Task: estimate the LAK result for SrBe2P2 (space group I4/mmm).
Answer: net magnetic moment 0.00 μB/atom